Simulation summary

zirconium disilicide (#15), Bi atom occupying a Si lattice site (Bi_{Si}) (next to 4 Si and 4 Zr), 1 of 20 replaced by OFR2 → density of states N(E) averaged over approximately EF ± 0.4 eV 0.327 states/eV per atom
Mg3RuZn8 (P3m1), neutral Mg vacancy (next to 4 Mg and 12 Zn), 36-atom cell by HSE12s → density of states N(E) averaged over approximately EF ± 0.4 eV 0.210 states/eV per atom
Fe7Co2 (P-3m1), Al substituting for Fe (next to 4 Co and 4 Fe), 1 in 28 by optPBE-vdW → density of states N(E) averaged over approximately EF ± 0.4 eV 0.727 states/eV per atom, spin polarization near the Fermi level -2.13 %, net spin magnetisation per cell 79.06 Bohr magnetons, maximum local spin moment 2.576 Bohr magnetons
EuIrAl4Si2 (P4/mmm), Mn substituting for Ir, 1 in 4 by GGA-PBEsol (remark: doubtful) → density of states N(E) averaged over approximately EF ± 0.4 eV 0.674 states/eV per atom, net spin magnetisation per cell 27.78 Bohr magnetons